First-principles data

With DFT-HSE06, we obtain for NaBaSb (P-62m, #189) a calculated bandgap energy of 1.35 eV.
Calculations on K3Sc2PaSe6 (C2/m, #12) with DFT-HSE06 yield a calculated bandgap energy of 0.00 eV.
Calculations on apatite-type Eu5(PO4)3Cl with DFT-HSE06 yield a calculated bandgap energy of 2.97 eV.
With DFT-r2SCAN, we obtain for NiPd14Zn (Amm2, #38) a calculated bandgap energy of 0.00 eV.